Computed values

Mn2GeSe5 in P-1, no. 2 by r2SCAN+rVV10 => formation energy per atom -0.53 eV per atom
NiAs-type chromium(II) selenide in P6_3/mmc, no. 194 by r²SCAN => formation energy per atom -0.69 eV per atom
CaZrTa2O6 in Pmmm, no. 47 by r2SCANh => formation energy per atom -3.20 eV per atom
Mn2IrGa in I-4m2, no. 119 by r²SCAN => formation energy per atom -0.48 eV per atom
Mn2Rh2S5 in C2/c, no. 15 by r2SCAN+rVV10 => formation energy per atom -0.80 eV per atom
Cu2GaAlS4 in I-42m by r²SCAN => formation energy per atom -0.83 eV per atom
AgAlZrS4 in Imma, no. 74 by r²SCAN => formation energy per atom -1.24 eV per atom
CaMgCoSnS4 in P21/m by r²SCAN => formation energy per atom -1.17 eV per atom
Sc3Ge2 in P6_3/mmc, no. 194 by r²SCAN => formation energy per atom -0.66 eV per atom
Ta6GeBi in P-1, no. 2 by r²SCAN => formation energy per atom -0.12 eV per atom
Mo3N4 in R-3m by r²SCAN => formation energy per atom -0.46 eV per atom
Ta2VO6 in Pbcn, no. 60 by r²SCAN => formation energy per atom -2.96 eV per atom
Mn7As3 in C2, no. 5 by r2SCAN+rVV10 => formation energy per atom -0.17 eV per atom
NaY3FeOs3O14 in R-3m by r2SCAN+U => formation energy per atom -2.34 eV per atom
KNaTc2O6 in Fm-3m, no. 225 by r²SCAN => formation energy per atom -1.78 eV per atom
CaPt3P2F2 in C2/m, no. 12 by r²SCAN => formation energy per atom -1.81 eV per atom
Co2GeB in P-6m2, no. 187 by r²SCAN => formation energy per atom 0.08 eV per atom
Sc2Si5Sb3 in Cmcm, no spin by r2SCAN+rVV10 => formation energy per atom -0.31 eV per atom
BeMn2F6 in Ccce, no. 68 by r2SCAN+U => formation energy per atom -3.10 eV per atom
Mg4Ti3VN8 in R-3m, no. 166 by r²SCAN => formation energy per atom -1.45 eV per atom
Sr2Sc2Se5 in P-1 by r²SCAN => formation energy per atom -2.10 eV per atom
LaScHfO5 in C2/m, no. 12 by r²SCAN => formation energy per atom -3.79 eV per atom
ordered In0.6Al0.4N in Pna2_1, no. 33 by r²SCAN => formation energy per atom -0.14 eV per atom
TiMoPt2 in Cmcm, no. 63 by PBEsol => formation energy per atom -0.68 eV per atom
HfNb2O7 in Pnma, no. 62 by r2SCAN+rVV10 => formation energy per atom -3.19 eV per atom
TiGe2N4 in Pnma, no. 62 by r2SCAN+rVV10 => formation energy per atom -0.69 eV per atom
YThPaAs4 in I2_12_12_1, no. 24 by r2SCAN+rVV10 => formation energy per atom -1.44 eV per atom
LiZrPtAl in F-43m, no. 216 by r²SCAN => formation energy per atom -0.97 eV per atom
RaRhCuH6 in P6_3/m, no. 176 by r²SCAN => formation energy per atom -0.36 eV per atom
RbNaCoMnSe3 in Cmc21 by r²SCAN => formation energy per atom -0.78 eV per atom
AlC in R-3m, no. 166 by r2SCAN+rVV10 => formation energy per atom -0.13 eV per atom
NiCuSi2 in I-4m2 by r²SCAN => formation energy per atom -0.26 eV per atom